{"compound": "NaAu3ZrTe4", "space_group": "P-42m", "system": "-2.4% biaxial strain in the (100) plane", "method": "r2SCAN+SOC", "remark": "doubtful", "hole mass (harmonic mean over directions) [m_e]": 0.998}